Simulation summary

When orthorhombic ordered Cd$_{0.25}$Hg$_{0.5}$Zn$_{0.25}$Te$_{0.25}$S$_{0.75}$ in Amm2 is calculated with PBEsol, the B$_{0}$ is 58 GPa. We ran OFR2 on BaInGa2Ge in Imm2 and found that its electronic density of states near the Fermi level (within about 0.2 eV) is 0.288 states/eV per atom. We ran HSE06 on cubic N2 Te1 in Fd$\bar{3}$m (on the lattice of WN2) and found that its lowest optical phonon frequency at Γ (imaginary shown as negative) is -232.3 1/cm. We ran PBEsol+U on Zn2ScIn3O8 in R-3m and found that its volume per atom is 12.2 A^3/atom.